First-principles data

According to HSE06+SOC, electrons in BeSe (P42/mnm) has a maximum PF/τ at 600 K with a Seebeck coefficient of at least 100 μV/K in magnitude of 15 ×10¹⁰ W/(m K² s) and a maximum PF/τ at 900 K with a Seebeck coefficient of at least 100 μV/K in magnitude of 37 ×10¹⁰ W/(m K² s).

According to HSE06+SOC, hole carriers in RbK2PdF5 (No. 127) (remark: The holes are so heavy that they may hop rather than move in bands, which the calculation assumes) has a maximum PF/τ at 300 K of 6.0 ×10¹⁰ W/(m K² s), a maximum PF/τ at 600 K of 3.8 ×10¹⁰ W/(m K² s) and a maximum PF/τ at 900 K of 2.8 ×10¹⁰ W/(m K² s).